When CH6F6N3Sb (R-3m) is calculated with r²SCAN+D4 (remark: doubtful), the hole mass (harmonic mean over directions) is 6.162 m_e.
We ran r2SCAN on Hf4AuGeC2 (P-6m2) (-3% (0001) biaxial strain) and found that its strain normal to the (0001) plane is 2.217 %.
We ran PBEsol on CsLuO2 (R-3m) (remark: without LO-TO splitting) and found that its top optical phonon is 475 cm-1.
When CuGaOTe (P4/nmm) is calculated with HSE06, the density of states within about 0.2 eV of the Fermi level is 0.290 states/eV per atom.